Simulation summary

Formula & Symmetry & Case & Theory & Remark & γ$_{surf}$ [J/m^2] \\
\hline
Mg5La6Ag & Cmmm & (100) surface, 8.2 Å film & BEEF-vdW & doubtful: it includes the strain energy of another functional's geometry & 0.84 \\
MnNaRb$_{2}$H$_{6}$ & P-3m1 & (11-20) face, 8.9 Å thick film & hybrid DFT (HSE06) & - & 0.26 \\
LiSrP & P63/mmc & (11-20) surface, 6.5 Å film & AM05 & doubtful: it includes the strain energy of another functional's geometry & 1.01 \\
BiTlLiCs & R3m & (11-20) face, 4.9 Å thick film & HSE12 & doubtful: it includes the strain energy of another functional's geometry & 0.25 \\